Computed values

With r²SCAN, we obtain for the 121Sb Mössbauer spectrum of Au5GaSb (P4/mmm) a Sb isomer shift relative to InSb of -2.56 mm/s, a Sb Mössbauer quadrupole coupling constant e²qQ of -4.70 mm/s, a V_zz(Sb) of 10.7 ×10²¹ V/m² and a η of the EFG at Sb of 0.00.